[PBEsol on HSE06 geometries] monoclinic ZrO2, (Nb_Zr–Y_Zr) defect complex, charge +1, spin 1/2, about C1 symmetry, nucleus: Nb with 7 O at 1.89 to 2.28 Å, part of the defect, 3.69 Å from the atom with the most spin (remark: not checked against measurements; the sign means little, as η is near 1): quadrupole coupling eQVzz/h of ⁹³Nb = -68.8 MHz
[PBEsol on HSE06 geometries] monoclinic HfO2 (P21/c), In on Hf's site next to Nb on Hf's site, charge -1, spin 1/2, about C1 symmetry, nucleus: Nb with 7 O at 1.94 to 2.27 Å, part of the defect and with the most spin (remark: not checked against measurements): quadrupole coupling eQVzz/h of ⁹³Nb = 105 MHz